monoclinic Ga₆AlN₇ (space group C2/m, No. 12)
functional: DFT-PBE
remark: doubtful
m_h* (harmonic average over directions): 0.729 m₀

trigonal InBAlN₃ (space group P3m1, No. 156)
functional: DFT-PBE
m_h* (harmonic average over directions): 0.558 m₀